DFT results

| Compound | Space group | Method | Atomic volume [A^3/atom] |
|---|---|---|---|
| AlBe3N3 | R3m, No. 160 | DFT-r2SCAN | 8 |
| matlockite-type strontium fluoride iodide | - | r2SCAN+rVV10 | 26 |